First-principles data

With PET-OMat-S (machine-learned potential), we obtain for CdZnHfSe4 (I-4) a formation energy of -0.79 eV/atom.